DFT results

compound, space group, system, theory, workfunction [eV]
NbAgSe3 (100), "Cmcm, #63", thickness t = 5.2 Å, r2SCAN+SOC, 5.48
Au5Cu2, C2/c, "(001) surface, 3.6 Å film", hybrid DFT (HSE06), 4.61